compound, space group, system, functional, "net atomic charge of In from Bader analysis, lowest-energy state [e]", μ(In) in the lowest-energy state [Bohr magnetons], ground-state relaxation volume [Å3], closest In-Ir contact in the lowest-energy structure [angstrom], closest In-Si contact in the lowest-energy structure [angstrom]
IrSi (iridium monosilicide), "Pnma, No. 62", "vacancy-assisted In migration, at a Si lattice site with a paired Si vacancy, cell axes ordered b < a < c", r²SCAN, 0.82, 0, 4.1, 2.62, 2.72